First-principles data

Task: estimate the r2SCAN meta-GGA result for ordered Sn0.4Si0.2Ge0.4 (R3m, No. 160) (at 4 GPa).
Answer: volume change -5.904 %

Q: What does HSE06 hybrid DFT give for As2BiH3Sr3Zn3 (R3, No. 146) (at 7.5 GPa)?
A: The volume change is -12.00 %.

Q: What does HSE06+D3 give for CS14 (R-3m, No. 166) (at 6 GPa)?
A: The volume change is -27.98 %.

Task: estimate the r2SCAN meta-GGA result for RbMgSb (P4/nmm) (at 0.5 GPa).
Answer: volume change -2.084 %

Task: estimate the DFT (PBEsol) result for AgScSe2 (P-3m1, No. 164) (at 1 GPa).
Answer: volume change -1.278 %

Q: What does r2SCAN meta-GGA give for ordered MgSe0.5Te0.5 (R-3m, No. 166) (at 1 GPa)?
A: The volume change is -1.661 %.

Q: What does r2SCAN meta-GGA give for AgCaCuSi2 (I-4m2, No. 119) (at 1.5 GPa)?
A: The volume change is -1.583 %.

Q: What does r2SCAN meta-GGA give for Ir2VZn (P4/mmm, No. 123) (at 4 GPa)?
A: The volume change is -1.560 %.

Q: What does HSE06+D3 give for MoCl6 (P-31m) (at 2 GPa)?
A: The volume change is -14.74 %.

Task: estimate the r2SCAN meta-GGA result for CdZn3S4 (R3m) (at 6 GPa).
Answer: volume change -6.907 %

Q: What does r2SCAN meta-GGA give for Nb2Pt (I4/mcm, No. 140) (at 6 GPa)?
A: The volume change is -2.526 %.

Task: estimate the HSE06 hybrid DFT result for In2O3 (P63/mmc) (at 4 GPa).
Answer: volume change -2.272 %

Q: What does HSE06+D3 give for AsSeCl (P3m1) (at 3 GPa)?
A: The volume change is -9.245 %.

Q: What does r2SCAN meta-GGA give for HfO2 (P42/nmc) (at 5 GPa)?
A: The volume change is -2.328 %.

Task: estimate the HSE06 hybrid DFT result for 2H-Si0.5Ge0.5 (at 4 GPa).
Answer: volume change -4.181 %

Q: What does r2SCAN meta-GGA give for CdCo2Pt8Zn (I4/mmm, No. 139) (at 10 GPa)?
A: The volume change is -3.967 %.

Q: What does r2SCAN+D3(BJ) give for In3GaSe3S (R3m) (at 1 GPa)?
A: The volume change is -3.290 %.

Task: estimate the r2SCAN meta-GGA result for Mo2N (R-3m, No. 166) (at 2 GPa).
Answer: volume change -0.599 %

Q: What does r2SCAN meta-GGA give for Ru2VZn (P4/mmm, No. 123) (at 16 GPa)?
A: The volume change is -5.694 %.

Task: estimate the r2SCAN meta-GGA result for BiKSe2 (R3m, No. 160) (at 3 GPa).
Answer: volume change -6.902 %

Q: What does r2SCAN+D3(BJ) give for CdI2-type S2Si (P-3m1, No. 164) (at 3 GPa)?
A: The volume change is -6.584 %.

Task: estimate the r2SCAN+D3(BJ) result for HIOZr (R-3m, No. 166) (at 8 GPa).
Answer: volume change -10.03 %

Task: estimate the r2SCAN meta-GGA result for Mn2CoZn (P4mm) (at 10 GPa).
Answer: volume change -12.48 %

Q: What does HSE06 hybrid DFT give for Cs2F4Sr (I4/mmm, No. 139) (at 1 GPa)?
A: The volume change is -2.943 %.